compound & space group & theory & remark & result \\
\hline
Mg3SrS4 & No. 123 & LDA & - & enthalpy of formation -1.7 eV atom⁻¹ \\
PbSnTe2 & R3m & PBEsol & - & wavenumber of the lowest-lying optical phonon at the Brillouin zone centre (negative if imaginary) 52.87 cm^-1 \\
Sc2Zr4C3 & No. 12 & optPBE-vdW & - & cell volume per atom 17 A^3/atom \\
SnGa2ZnN4 & No. 82 & HSE06 & doubtful: it includes the strain energy of another functional's geometry & enthalpy of formation -0.3 eV atom⁻¹ \\
ordered Hg0.5Zn0.5Se0.5Te0.5 & No. 160 & Stillinger-Weber (force field) & - & compression modulus 56 GPa \\
ordered AuAlS0.5Se1.5 & No. 5 & r2SCAN+D3(BJ)-ATM & - & calculated E_gap 2.3 eV \\
SrCu3O4 & Cmmm & r2SCAN & - & highest spin magnetic moment among all atomic sites 0.573 Bohr magnetons \\
PbInO3 & No. 162 & TASK & doubtful: the gap is so narrow that the bands may be crossed or inverted & calculated lowest direct bandgap 0.445 eV \\